First-principles data

In experiments on unstrained C (diamond, Fd-3m), the smallest direct gap is 7.3 eV (Γ25'v to Γ15c). Within GW (G0W0@PBE), C [Fd-3m] (+2.4% biaxial strain parallel to (001)) is found to have a calculated minimum vertical band gap of 6.713 eV.